Cs2Rb2TiO4 (P-1), (101) surface
functional: r2SCAN
ionization energy: 2.8 eV

Ag₆TeO₁₂(0001) (R3̄, #148)
functional: r2SCAN
ionization energy: 7.2 eV